Simulation summary

According to GGA-PBEsol, ZrTi2CuIn2 (space group I4/mmm) (remark: without LO-TO splitting) has a highest zone-center phonon frequency of 254 cm⁻¹.

At the GGA-PBEsol level, C2 Si1 Sn1 V4 (space group P-6m2) (at the lattice parameters of V₄GaSnC₂) (remark: without LO-TO splitting) shows a highest zone-center phonon frequency of 679 cm⁻¹.

According to GGA-PBEsol, C2 Ge1 Si7 (space group R3m) (-3% biaxial strain in (0001), no Poisson relaxation) (remark: without LO-TO splitting) has a highest zone-center phonon frequency of 773 cm⁻¹.

At the r²SCAN level, Ti (titanium) (space group P6/mmm) ([1-100] axis strained uniaxially by +2.4%) (remark: without LO-TO splitting) shows a highest zone-center phonon frequency of 233 cm⁻¹.

At the SevenNet-0 (machine-learned potential) level, Cr1 Mo3 (space group Immm) (+1% equibiaxial strain in (001)) (remark: doubtful: it relaxed to a cell whose proportions differ from the given one's by over 8%; without LO-TO splitting) shows a highest zone-center phonon frequency of 226 cm⁻¹.

According to HSE, antifluorite lithium telluride (remark: without LO-TO splitting) has a highest zone-center phonon frequency of 302 cm⁻¹.

At the GGA-PBEsol level, NaRhF6 (space group R-3) (-2.4% biaxial strain in the (0001) plane) (remark: without LO-TO splitting) shows a highest zone-center phonon frequency of 643 cm⁻¹.

According to r2SCAN+rVV10, cotunnite-type stannous chloride (space group Pnma) (remark: without LO-TO splitting) has a highest zone-center phonon frequency of 254 cm⁻¹.